Calculated properties

We ran r2SCAN+D3(BJ)+SOC on Na4RaP2 (R-3m) (-1% uniaxial strain along [1-100]) and found that its theoretical direct band gap is 1.293 eV.

We ran r2SCAN on Ba3Ca4O7 (Immm) (on the lattice of Ba3Sr4O7) and found that its mean nearest-neighbour distance is 2.517 Å and its avg. NN distance at the Ca site (6 neighbors) is 2.632 Å.

We ran HSE06 on TaRu2Cu (#225) and found that its near-Fermi-level density of states (DOS, window half-width ≈ 0.2 eV) is 1.045 states/eV per atom and its mean magnitude of the group velocity on the Fermi surface is 3.273 10⁵ m/s.

We ran PBEsol on TaNbAs2O10 (#38) and found that its mean atomic volume is 15 Å³ per atom.

When W3MoC4 (#187) is calculated with r2SCAN, the a is 2.912 Å, the length of lattice vector c is 11.33 Å, the mass density is 13.89 g/cm3 and the mean nearest-neighbour distance is 2.197 Å.

We ran HISS on TiGaSi (#63) (at 3 GPa) and found that its theoretical Eg is 0.0 eV.

When LaPt2Zn2 (#123) is calculated with MS2, the near-Fermi-level density of states (DOS, window half-width ≈ 0.2 eV) is 0.462 states/eV per atom.

We ran optB88-vdW on Sr4PtPd (C2/m) and found that its E_form is -0.6 eV atom⁻¹.

When Ba4HfSnO8 (#65) is calculated with LDA (remark: doubtful: it includes the strain energy of another functional's geometry), the E_form is -3.2 eV atom⁻¹.

When Sr2LiSi (#38) (on the lattice of Sr2CuSi) is calculated with r2SCAN, the theoretical Eg is 0.0 eV.

We ran r2SCAN on CuIn3P2Te2 (#115) and found that its mean atomic volume is 28 Å³ per atom.

We ran r2SCAN on W3S8O (#65) and found that its frequency of the lowest Γ-point optical mode (negative values denote imaginary frequencies) is -496.1 cm-1.